DFT results

r²SCAN+rVV10 gives a C atom (in C3H9Si; bonded to 3 H and Si; C-Si 1.92 Å) of reacted SiMe3(NHSiMe3) (split into C3H10NSi (on Ta) and C3H9Si (on Ta)) on bare cubic TaN(100), distorted (coverage 0.65 per nm²) (remark: the thin slab distorts; the surface is metastable, as it has a lower form; other products may be lower) a bond length C-H of 1.10 Å and a height above the adsorbate-free surface's top heavy atom of 2.2 Å. one-shot HSE06 on r²SCAN+rVV10 orbitals and geometries predicts that a freestanding (10-10)-oriented film of wurtzite AlN (P63mc, 6 cation layers thick) (2×1 in-plane cell, uptake of 3 H₂O per face per 31 Å²) (remark: not checked against measurements; some molecules are loosely bound and turn easily; sensitive to the arrangement of H; the k-mesh can miss a band edge) has an ionisation energy (mean of both faces) of 6.09 eV, an electron affinity (mean of both faces) of 1.48 eV and a calculated band gap (counting any surface states) of 4.61 eV. scalar-relativistic LDA predicts that an isolated neutral As–Tc atom pair (lowest-energy state found, zero impact parameter, as a function of c.m. collision energy) (remark: not checked against measurements) has a distance of closest approach (at 1 eV) of 1.690 Å, a distance of closest approach (at 3 eV) of 1.640 Å, a distance of closest approach (at 10 eV) of 1.520 Å, a distance of closest approach (at 30 eV) of 1.343 Å, a distance of closest approach (at 100 eV) of 1.097 Å and a distance of closest approach (at 300 eV) of 0.858 Å. HSE06+rVV10 on r²SCAN+rVV10 geometries predicts that isolated Pd atom on a suspended pristine 1T-HfS₂ monolayer (remark: not checked against measurements; may not be converged) has a barrier to pass through the sheet from where it lands of 2.98 eV.